Calculated properties

Calculations on trigonal Al2 Ru3 Sc1 (P-3m1, no. 164) with GGA-PBE yield a ΔH_f of -0.59 eV per atom. Calculations on In3Al2Sb5 (Imm2) with r²SCAN (remark: doubtful: it includes the strain energy of another functional's geometry) yield a ΔH_f of -0.24 eV per atom. Calculations on NaTiNBr (R3m) with GGA-PBE (remark: doubtful: it includes the strain energy of another functional's geometry) yield a ΔH_f of -0.98 eV per atom. With r²SCAN, we obtain for monoclinic Al1 As6 Ga5 (Cm, no. 8) (remark: doubtful: it includes the strain energy of another functional's geometry) a ΔH_f of -0.48 eV per atom. Calculations on tetragonal Al4 Ni3 Pt1 (P4/mmm, no. 123) with WC (remark: doubtful: it includes the strain energy of another functional's geometry) yield a ΔH_f of -0.74 eV per atom. With PW91, we obtain for Co5Pd2 (R-3m) (remark: doubtful: it includes the strain energy of another functional's geometry) a ΔH_f of 0.09 eV per atom. Calculations on orthorhombic Al1 N3 Sc2 (Cmc2_1, no. 36) with revPBE yield a ΔH_f of -1.65 eV per atom. With LDA, we obtain for CdCoTe2 (R3m) (remark: not the ground state) a ΔH_f of 0.07 eV per atom. Calculations on orthorhombic N2 V1 W1 (Imm2, no. 44) with PET-OMAD-S (machine-learned potential) yield a ΔH_f of -0.96 eV per atom. With RPBE, we obtain for rhombohedral Al1 Ga1 In2 O6 (R3, no. 146) (remark: doubtful: it includes the strain energy of another functional's geometry) a ΔH_f of -1.73 eV per atom. Calculations on ZnIn2Te3Se (Cm) with GGA-PBEsol yield a ΔH_f of -0.37 eV per atom. With PW91, we obtain for orthorhombic Pt1 Si1 Zr1 (Pnma, no. 62) (remark: doubtful: it includes the strain energy of another functional's geometry) a ΔH_f of -1.16 eV per atom.